Simulation summary

- rhombohedral La₂Fe₃Ni intermetallic in R3̄m: r2SCAN meta-GGA average La Bader charge 1.00 e, average Fe Bader charge -0.39 e, average Ni Bader charge -0.83 e
- monoclinic lanthanum silver oxide (La₆Ag₂O) in P2₁/c: r2SCAN meta-GGA average La Bader charge 0.82 e, average Ag Bader charge -1.68 e, average O Bader charge -1.45 e